Relaxed structures from a DFT study of ZnEt2 adsorbed on a free monolayer of MoSe2

They can include metastable forms and reference structures, such as a clean host or a free molecule. Learned potentials proposed many of the starting structures, and made any amorphous part.

A slab (C4H10Mo16Se32Zn), relaxed in r2SCAN+rVV10 with the first atom held:
63
Lattice="13.2216 0 0 -6.6108 11.4502 0 0 0 27" pbc="T T F"
Se 1.653 0.954 5
Se 4.958 0.956 5
Se 8.264 0.953 5.002
Se 11.567 0.954 5
Se 0.001 3.816 5.003
Se 3.306 3.814 5.007
Se 6.611 3.818 5.005
Se 9.915 3.816 5.005
Se -1.653 6.677 5.004
Se 1.654 6.675 5.005
Se 4.958 6.675 5.006
Se 8.264 6.678 5.006
Se -3.305 9.538 4.998
Se 0.003 9.538 5
Se 3.304 9.538 5.001
Se 6.608 9.537 4.999
Mo -0.002 1.907 6.657
Mo 3.306 1.905 6.662
Mo 6.612 1.908 6.658
Mo 9.916 1.907 6.66
Mo -1.653 4.769 6.66
Mo 1.653 4.767 6.663
Mo 4.957 4.768 6.664
Mo 8.264 4.771 6.663
Mo -3.305 7.632 6.661
Mo 0 7.631 6.66
Mo 3.306 7.631 6.661
Mo 6.611 7.631 6.661
Mo -4.96 10.492 6.651
Mo -1.65 10.495 6.652
Mo 1.652 10.494 6.658
Mo 4.956 10.495 6.655
Se 1.648 0.944 8.309
Se 4.963 0.949 8.312
Se 8.264 0.952 8.315
Se 11.569 0.952 8.315
Se -0.001 3.814 8.317
Se 3.304 3.811 8.322
Se 6.612 3.814 8.319
Se 9.917 3.815 8.318
Se -1.652 6.677 8.317
Se 1.652 6.677 8.318
Se 4.959 6.678 8.319
Se 8.265 6.679 8.321
Se -3.302 9.549 8.307
Se -0.002 9.541 8.314
Se 3.305 9.542 8.315
Se 6.607 9.544 8.31
H 3.438 1.682 10.774
H 8.058 8.798 10.779
H -2.662 8.272 10.937
H 0.923 2.155 10.962
Zn -4.153 10.957 11.576
C 2.859 1.4 11.66
C -4.571 9.067 11.66
C 1.625 2.3 11.789
H 1.89 3.362 11.796
H -3.639 7.088 11.792
C -3.353 8.145 11.775
H 3.53 1.566 12.512
H 7.984 8.911 12.518
H 1.071 2.1 12.71
H -2.782 8.337 12.687

A slab (C4H10Mo16Se32Zn), relaxed in r2SCAN+rVV10 with the first atom held:
63
Lattice="13.2216 0 0 -6.6108 11.4502 0 0 0 27" pbc="T T F"
Se 1.653 0.954 5
Se 4.957 0.954 5
Se 8.263 0.953 4.999
Se 11.569 0.954 5
Se -0.001 3.816 5
Se 3.304 3.816 4.999
Se 6.612 3.816 5
Se 9.914 3.817 5.001
Se -1.657 6.68 5.001
Se 1.651 6.678 4.996
Se 4.96 6.68 4.998
Se 8.263 6.68 5.008
Se -3.306 9.539 5.002
Se -0.001 9.543 4.998
Se 3.305 9.543 4.997
Se 6.61 9.54 5.001
Mo -0.001 1.908 6.656
Mo 3.305 1.909 6.657
Mo 6.61 1.907 6.656
Mo 9.915 1.906 6.655
Mo -1.654 4.77 6.656
Mo 1.652 4.771 6.655
Mo 4.957 4.77 6.654
Mo 8.262 4.769 6.66
Mo -3.305 7.634 6.664
Mo 0 7.633 6.653
Mo 3.303 7.634 6.651
Mo 6.609 7.634 6.662
Mo -4.959 10.497 6.656
Mo -1.653 10.496 6.657
Mo 1.652 10.495 6.655
Mo 4.957 10.496 6.656
Se 1.652 0.955 8.313
Se 4.958 0.954 8.313
Se 8.263 0.952 8.313
Se 11.568 0.953 8.313
Se -0.001 3.817 8.314
Se 3.305 3.818 8.313
Se 6.608 3.814 8.313
Se 9.916 3.813 8.312
Se -1.646 6.678 8.31
Se 1.652 6.68 8.311
Se 4.949 6.678 8.306
Se 8.261 6.677 8.322
Se -3.307 9.547 8.315
Se 0 9.54 8.313
Se 3.305 9.54 8.312
Se 6.611 9.546 8.314
H -2.718 7.914 10.789
H 5.829 7.949 10.797
H -2.867 5.357 10.94
H 5.92 5.388 10.989
Zn 8.164 7.458 11.59
C -3.126 7.407 11.672
C 6.232 7.444 11.682
C -2.552 5.989 11.776
H -1.456 5.986 11.778
C 5.624 6.043 11.814
H 4.529 6.068 11.822
H -2.798 8.006 12.529
H 5.927 8.063 12.534
H -2.877 5.487 12.69
H 5.942 5.55 12.736

A slab (C4H10Mo16Se32Zn), relaxed in r2SCAN+rVV10 with the first atom held:
63
Lattice="13.2216 0 0 -6.6108 11.4502 0 0 0 27" pbc="T T F"
Se 1.653 0.954 5
Se 4.96 0.951 4.996
Se 8.268 0.952 4.999
Se 11.572 0.953 5.008
Se 0.002 3.814 5.002
Se 3.307 3.817 4.997
Se 6.614 3.817 4.997
Se 9.919 3.814 5.001
Se -1.65 6.678 5.001
Se 1.654 6.678 5
Se 4.961 6.677 4.997
Se 8.267 6.678 4.999
Se -3.304 9.541 5
Se 0.003 9.54 5
Se 3.311 9.542 5.002
Se 6.611 9.542 5.002
Mo 0.005 1.908 6.662
Mo 3.31 1.908 6.652
Mo 6.612 1.907 6.651
Mo 9.917 1.908 6.661
Mo -1.65 4.77 6.657
Mo 1.656 4.77 6.656
Mo 4.961 4.769 6.654
Mo 8.265 4.77 6.656
Mo -3.303 7.633 6.657
Mo 0.003 7.633 6.657
Mo 3.309 7.63 6.654
Mo 6.613 7.63 6.654
Mo -4.956 10.495 6.657
Mo -1.65 10.495 6.656
Mo 1.656 10.494 6.656
Mo 4.961 10.494 6.663
Se 1.664 0.953 8.309
Se 4.961 0.954 8.311
Se 8.257 0.953 8.307
Se 11.571 0.956 8.322
Se 0.003 3.819 8.315
Se 3.309 3.814 8.312
Se 6.613 3.813 8.311
Se 9.918 3.819 8.314
Se -1.65 6.679 8.314
Se 1.656 6.678 8.313
Se 4.961 6.676 8.312
Se 8.265 6.678 8.312
Se -3.303 9.542 8.314
Se 0.003 9.542 8.314
Se 3.307 9.535 8.313
Se 6.614 9.534 8.313
H -5.936 11.07 10.805
H 2.571 11.07 10.804
H 0.485 2.175 10.942
H 9.379 2.179 10.945
Zn 11.539 0.067 11.583
C 0.249 0.124 11.679
C 9.607 0.125 11.678
C 0.797 1.553 11.786
H 1.892 1.575 11.808
H 7.964 1.576 11.797
C 9.059 1.554 11.784
H -6.039 10.984 12.544
H 2.673 10.985 12.543
H 0.447 2.053 12.693
H 9.401 2.051 12.695

A slab (C4H10Mo16Se32Zn), relaxed in r2SCAN+rVV10 with the first atom held:
63
Lattice="13.2216 0 0 -6.6108 11.4502 0 0 0 27" pbc="T T F"
Se 1.653 0.954 5
Se 4.963 0.951 4.997
Se 8.271 0.954 5.002
Se 11.572 0.954 5.009
Se 0.003 3.814 5.004
Se 3.309 3.817 4.999
Se 6.616 3.816 5
Se 9.921 3.813 5.005
Se -1.649 6.678 5.002
Se 1.656 6.677 5.002
Se 4.963 6.677 5
Se 8.268 6.677 5.002
Se -3.301 9.54 5.001
Se 0.005 9.54 5.002
Se 3.311 9.54 5.002
Se 6.613 9.54 5.001
Mo 0.005 1.908 6.663
Mo 3.311 1.907 6.652
Mo 6.614 1.907 6.654
Mo 9.919 1.908 6.666
Mo -1.649 4.771 6.658
Mo 1.657 4.769 6.658
Mo 4.962 4.769 6.657
Mo 8.267 4.769 6.659
Mo -3.301 7.633 6.659
Mo 0.004 7.633 6.659
Mo 3.31 7.63 6.657
Mo 6.615 7.631 6.658
Mo -4.954 10.494 6.655
Mo -1.649 10.495 6.657
Mo 1.657 10.494 6.658
Mo 4.963 10.492 6.661
Se 1.665 0.952 8.307
Se 4.962 0.954 8.312
Se 8.26 0.952 8.312
Se 11.575 0.95 8.323
Se 0.003 3.819 8.317
Se 3.31 3.813 8.314
Se 6.614 3.814 8.314
Se 9.921 3.82 8.317
Se -1.649 6.679 8.316
Se 1.657 6.677 8.315
Se 4.962 6.676 8.314
Se 8.267 6.678 8.315
Se -3.302 9.542 8.315
Se 0.004 9.542 8.316
Se 3.309 9.536 8.313
Se 6.616 9.538 8.314
H 0.789 2.189 10.812
H 9.345 2.155 10.807
H 2.854 11.045 10.934
H -5.9 11.075 10.969
Zn 11.68 1.678 11.602
C 9.748 1.635 11.684
C 0.39 1.671 11.691
H 8.062 0.233 11.779
C 9.158 0.223 11.775
C 1.006 0.271 11.802
H 2.101 0.301 11.806
H 9.427 2.229 12.547
H 0.695 2.28 12.55
H -5.916 11.214 12.719
H 2.867 11.159 12.685
